Calculated properties

r2SCAN+rVV10 predicts that the band of the bend of OH bonded to Si (mixed with the Si-O stretch of O bonded to B and Si; Si-O stretch of OH bonded to Si; 2 modes per cell) at the reacting site after the step O-H* + BCl3 → O-BCl2* + HCl on low-cristobalite SiO2(101) (single-silanol coverage: 4.9 nm⁻²) (computational cell 1.6 nm² in area) (remark: such values missed their lab check in r2SCAN+rVV10; the product may have lower forms) has a harmonic band position averaged over modes with intensities as weights of 875 cm-1.